First-principles data

* fluorinated m-HfO2(001) with 7.6 bridging F nm⁻², plus 0.9 nm⁻² O → 2 F replacements, recoil ejection of HfF3 from the surface, one trajectory at a recoil energy of 23.94 eV, collective outward-normal kick to HfF3 including bridging ligands, 4 Hf-O and 3 F-Hf surface bonds, Hf 2.30 Å below the highest atom, 1.06 nm² cell, 0 K: r2SCAN molecular dynamics (remark: may be off, as the trajectory didn't conserve energy well) angle of its flight from the normal (as the HfF3O comes clear) 29 degrees, kinetic energy of its lateral motion (as the HfF3O comes clear) 0.84 eV, kinetic energy of its rotation and vibration (as the HfF3O comes clear) 0.42 eV, kinetic energy of the slab (as the HfF3O comes clear) 3.79 eV, largest displacement in the slab (as the HfF3O comes clear) 2.34 Å
* (N_O + H) near the a-SiO2/a-InGaZnO4 interface (model 2), 6.4 Å from interface 1 on the amorphous InGaZnO4 side: TASK (remark: one site in one model; a metastable level in HSE06; the glass itself may hold the carrier; the defect moves or rebonds away from this site; includes a wider rearrangement of the stack; an unsure charge correction; its depth differs with its charge; the same calculation in HSE06 missed its lab check) transition level above valence band of amorphous InGaZnO4 (+5/+4) 1.69 eV
* reaction CH4* → CH3* + H* on Si-terminated MnP-type RhSi(011) (axes b < a < c) precovered with 8.8 CH3 per nm², cell cross-section 1.58 nm^2: harmonic transition-state theory on optB88-vdW//rev-vdW-DF2 (remark: the same calculation in rev-vdW-DF2 missed its lab check on clean surfaces' barriers; the layer rearranges into a lower form than its reference; the layer has a lower arrangement that the search missed; the barrier may be too high, as the path starts above the reactants' lowest state; counts from the reactant's rearranged layer; the top may be too high, as its layer is in a higher form than the reactant's; the search may have missed a lower arrangement of the layer; the barrier may be too low, as DFT didn't follow the whole path) log10 of the forward rate constant in s⁻¹ (200 °C) -11.4, log10 of the forward rate constant in s⁻¹ (300 °C) -7.8, log10 of the forward rate constant in s⁻¹ (400 °C) -5.3
* cubic Ru-Al compound RuAl in No. 221, substitutional-interstitial Ti-O pair (Ti on the Al site), CsCl structure type, 108 lattice sites, pair separation 4.52 Å, no common host nearest neighbours, O with 2 Al and 1 Ru nearest neighbours: r²SCAN (remark: not checked against measurements) binding energy (positive if they attract) 0.010 eV
* alpha-quartz SiO2 in No. 154, Ga substitutional on Si next to a Mg substitutional on Si, spin-1/2 center with charge 0 and roughly C1 symmetry: r2SCAN on HSE06 geometries net spin on all the Ga atoms 0.00 electrons, net spin on all the Mg atoms 0.00 electrons, net spin on all the O atoms 1.00 electrons, net spin on all the Si atoms 0.00 electrons
* bare InAs(110), etch step SF4(g) → 2 F (each on 1 In) + SF2 (on 1 As) (SF4 breaking its S-F bond), 1.57 nm² cell: r2SCAN+rVV10 (remark: the saddle may be that of another motion) zero-point correction to the activation barrier (from the start of the path) -0.02 eV, zero-point correction to the transition-state energy (relative to the separated reactants) -0.02 eV
* GaMe3 adsorbed on AlN(0001), with three F for every four top Al atoms, adsorbed without dissociation, 1.00/nm²: ωB97M-V//r2SCAN+rVV10 (remark: not checked against measurements; the slab has an unscreened polarization field; at best metastable, as a reacted form is lower in r2SCAN+rVV10; a bond of the surface opens) adsorption energy (negative if bound) -2.14 eV
* a-In-Zn-O (cation ratio In:Zn = 2:1), O atom (bonded to 3 In and 1 Zn at 2.09 to 2.47 Å), defect-free, melt-quenched sample 3: r²SCAN (remark: such values missed their lab check; a learned potential made the glass) quadrupole coupling C_Q of ¹⁷O 2.02 MHz, field-gradient asymmetry η 0.25
* oxidative addition Pt(CH3)2(CO)(g) + CH3OH(g) → PtH(CH3O)(CH3)2(CO)(g): CCSD(T)//ωB97X-D3(BJ) (remark: the same calculation in ωB97M-V missed its lab check on activation energies; its basis overbinds saddles with such heavy atoms, so the barrier is probably too low) activation enthalpy at 298 K (from separated reactants, singlet path) 93.5 kJ/mol
* aqueous conversion of [Hg(C2O4)2(H2O)2]²⁻ (distorted square pyramidal, singlet, ligand bound by 3 carboxyl O) to [Hg(C2O4)2]²⁻ (tetrahedral, singlet, ligand bound by 4 carboxyl O), balanced by liquid water; ligand, in any protonation state: oxalate: PBE0-D3(BJ)/SMD//B3LYP-D4 with no outer waters (remark: not checked against measurements) standard Gibbs energy change at 25 °C -16.7 kJ/mol
* PtF adsorbed on Pt(111): rev-vdW-DF2 shortest bond from adsorbate Pt to surface Pt 2.56 Å, Pt-F bond length within the adsorbate 1.90 Å
* SiH3SiHSiH3 adsorbed on the CH2CHCH2-precovered (1.7 nm⁻²), Ni/Si-terminated NiSi(111) surface, cell cross-section 1.16 nm^2: rev-vdW-DF2 net Bader charge on the adsorbate -0.08 e, work function change on adsorption 0.20 eV, highest harmonic wavenumber of the adsorbate 2142 cm-1
* GaN(0001), with three F for every four top Ga atoms, after replacing 1.9 N per nm² by 3 F each, reaction N(surface) + 3/2 F2(g) → 3 F(surface) + 1/2 N2(g), 1.05 nm^2 surface supercell: r2SCAN+rVV10 (remark: not checked against measurements; the polar slab has an unscreened field) mean reaction energy (from zero up to this coverage) -10.48 eV
* a-In-Zn-O (cation ratio In:Zn = 5:1), Zn atom (bonded to 4 O at 1.93 to 2.05 Å), defect-free, melt-quenched sample 7: r²SCAN (remark: such values missed their lab check; a learned potential made the glass; the sign means little, as η is near 1) quadrupole coupling C_Q of ⁶⁷Zn 23.2 MHz, field-gradient asymmetry η 0.95
* clean In0.5Ga0.5As(110), surface In atom (bonded to 3 As, and to 2 O of the adsorbate; 2.4 Å below the adsorbate-free surface's top heavy atom) beside intact adsorbed RuO4, θ = 0.69 nm⁻²: r2SCAN on r2SCAN+rVV10 geometries (remark: the alloy is an ordered stand-in; a bond of the surface opens) Bader charge of In (ground state) 1.17 e, Bader charge of In (with the core hole, counting its charge) 1.34 e
* gas-phase conversion of SiI2(CH3)2 to SiI3CH3 via protonolysis by HI with release of CH4: ωB97X-D3(BJ) activation entropy at 298 K and 1 bar (from separated reactants, singlet path) -146.1 J/(mol K), zero-point contribution to the activation enthalpy (from separated reactants, singlet path) 7.0 kJ/mol
* HfB2 in P6/mmm, La migration by the vacancy mechanism, on Hf's site, paired with a vacancy of Hf: PBEsol on r2SCAN geometries (remark: the same calculation in r2SCAN missed its lab check; may not be converged with the cell's size) activation energy of diffusion at a fixed vacancy concentration 6.45 eV
* cubic HfC (hafnium carbide) in No. 225, Au diffusing by the vacancy mechanism, substituting for C, as a complex with a vacant C site: PBEsol on r2SCAN geometries (remark: not checked against measurements) solute-vacancy binding energy (positive if they attract) 0.16 eV
* reaction Hf(MeCp)* → Hf* + (MeCp)* on Si-terminated HfSi(210) (axes b < c < a): RPBE//rev-vdW-DF2 (remark: this method puts whole depositions too far uphill) reaction energy (each species adsorbed separately) 1.75 eV
* bare Ir(111), C atom (bonded to 3 H and C; one of 4 alike) of intact adsorbed Hf(NEtMe)4, coverage 0.63 per nm²: r2SCAN on r2SCAN+rVV10 geometries (remark: the hole is probably overscreened in this small cell; a charge-transfer final state, so the main line may lie higher) Bader charge of C (with the core hole, counting its charge) -1.11 e, adsorbate's gain of Bader electrons with the core hole (which overstates the charge transfer) 0.52
* the reaction SiH3N(CH3)2* → N(CH3)2* + SiH3* on Si-terminated Mo3Si(110) precovered with 17.7 Mo per nm², 1.35 nm² cell: harmonic transition-state theory on r2SCAN+rVV10//rev-vdW-DF2 (remark: the same calculation in rev-vdW-DF2 missed its lab check on clean surfaces' barriers; may be too fast, as any rise to the separated fragments isn't counted; further bonds break past the saddle) log10 of the reaction probability per collision from the gas (300 °C) 0.0
* reaction Rh(cod)(Cp)* → Rh(cod)* + (Cp)* on Rh(211) precovered with 1.1 (Cp) per nm², 1.78 nm² cell, cod: 1,5-cyclooctadiene: RPBE//rev-vdW-DF2 energy of the transition state relative to the gas-phase reactant 1.51 eV, energy of the transition state less that on the clean surface, both relative to the gas 1.24 eV
* clean MgO(100), C atom (bonded to 3 H and C; one of 8 alike) of intact adsorbed Ti(OiPr)4, θ = 0.57 nm⁻²: PBEsol ΔSCF on r2SCAN+rVV10 geometries (remark: its lab check passed, but had no case like this) core-level C 1s binding energy (from the vacuum level of the adsorbate-free surface, calibrated to one measured line) 289.41 eV
* gaseous Co(CO)(NO)(py)⁺, doublet, cation of: carbonyl(nitrosyl)(pyridine)cobalt: ωB97X-D3(BJ) zero-point energy 2.885 eV
* beta-Ga2O3 in C2/m, Ge on Ga's site next to Ti on Ga's site, charge +1, spin 1/2, on the Ga site with 4 O at a mean 1.84 Å and the Ga site with 6 O at a mean 2.00 Å, about C1 symmetry, nucleus: Ti with 6 O at 1.96 to 2.13 Å, part of the defect and with the most spin: PBEsol on HSE06 geometries net spin on the atom (in its Voronoi cell) 0.713 electrons
* freestanding ZrO2 membrane with (001) faces and 6 cation layers, derived from the monoclinic P21/c polymorph, 1 Si_Zr in a bare 2×1 cell of 54 Å², dopants in the innermost layers: PBEsol on r2SCAN+rVV10 geometries (remark: not checked against measurements; the doped film is only metastable) solution energy (taking up α-cristobalite and giving off monoclinic ZrO2) 1.256 eV per Si, magnitude of the change on doping in the vacuum-level step 0.01 eV
* Si(111), with one H on each top Si atom, etch step (*Si)3SiBr + H2O(g) → (*Si)2SiBr(OH) + *SiH (H2O breaking the Si-Si back bond), 1.15 nm² cell: r2SCAN+rVV10 (remark: its k-points omit Γ, so the gap may be too wide) highest occupied level of the slab (before the step, relative to vacuum) -5.25 eV, lowest unoccupied level of the slab (before the step, relative to vacuum) -3.82 eV, highest occupied level of the slab (after the step, with any gaseous product gone, relative to vacuum) -5.13 eV, lowest unoccupied level of the slab (after the step, with any gaseous product gone, relative to vacuum) -3.64 eV
* pristine Al(111), surface Al atom (bonded to 6 Al, and to N of the adsorbate; 0.6 Å above the adsorbate-free surface's top heavy atom; one of 2 alike) beside intact adsorbed ZrCp(NMe2)3, θ = 0.91 nm⁻²: r2SCAN+rVV10 (remark: partly dissociated, with a bond stretched by over 18%) shortest bond length Al-Al 2.81 Å, longest bond length Al-Al 2.92 Å, bond length Al-N (to the adsorbate) 1.97 Å
* H-covered InN(000-1), reaction GeH4(g) + H* → GeH3* + H2(g) (exchange with a surface group; the molecule's H atom bonds to the surface group's H atom, and the rest of the molecule stays on the surface) at a surface N atom, H on three top atoms in four, 1.30 nm² cell: HSE06-D3(BJ)//r2SCAN+rVV10 (remark: not checked against measurements; the saddle covers only part of the step) activation barrier (from the adsorbed state) 0.99 eV, transition-state energy (relative to the separated reactants) 0.57 eV, reverse barrier (from the adsorbed products) 0.58 eV, overall barrier (largest rise from any state to a later one, desorption included) 0.99 eV
* interstitial C near the interface of HfO2/SiO2 on Si(001) (model 2), 0.1 Å into the amorphous SiO2 from interface 3, the second interface of SiO2 with HfO2, bonded to 2 O + 1 Si at charge +2, bonded to 1 Hf + 1 O + 1 Si at charge -1, Fermi level at the VBM of Si, against graphite: HSE (remark: one site in one model; includes a wider rearrangement of the stack; not converged with the cell's size; not checked against measurements) formation energy (charge +2) 2.77 eV, formation energy (charge +1) 3.45 eV
* non-crystalline In–Ga–Zn oxide with [In]:[Ga]:[Zn] = 2:1:1, O atom (bonded to 1 In, 1 Ga and 1 Zn; 3.44 Å from the defect) at interstitial H (charge +1; as a hydroxyl; nearest metals Zn at 2.6 Å, In at 2.7 Å, In at 3.0 Å, In at 3.0 Å and In at 3.0 Å): HSE06 on r2SCAN geometries (remark: such values missed their lab check; a learned potential made the glass; includes a lasting rearrangement of the glass) quadrupole coupling C_Q of ¹⁷O 5.85 MHz
* IrAl in Pm-3m, Co migration by the vacancy mechanism, on Al's site, paired with a vacancy of Al: r²SCAN Bader charge of Co (in the lowest state) 0.53 e, magnetic moment of Co (in the lowest state) 2.04 μB, relaxation volume (in the lowest state) -8.3 Å³, shortest Co-Ir distance (in the lowest state) 2.60 Å, shortest Co-Al distance (in the lowest state) 2.94 Å